First-principles data

When SrFePdAl5 (space group Imm2) is calculated with r2SCAN meta-GGA, the partial DOS of Sr 4d states at E_F per eV and Sr atom is 0.23, the partial DOS of Fe 3d states at E_F per eV and Fe atom is 0.93, the partial DOS of Pd 4d states at E_F per eV and Pd atom is 0.12 and the partial DOS of Al 3p states at E_F per eV and Al atom is 0.22.